First-principles data

a mean-field microkinetic model on r2SCAN+rVV10//rev-vdW-DF2 (worse than guessing on published processes) run on (EtCp)Ir(CO)2/NH₃ thermal ALD process for Ir on Ir(111), doses: 10 Pa for 2 s then 100 Pa for 10 s, with 5 s purges (remark: this model missed its lab check; the precursor already loosens a ligand as it lands; the model has no sink for the precursor's carbon, so any that stays limits growth; no growth of Ir, with solid C favoured; that may be false, as this functional puts deposition too far uphill; not yet steady) finished: net number of Ir atoms deposited per unit area per cycle at 100 °C = 0.00 atoms/nm²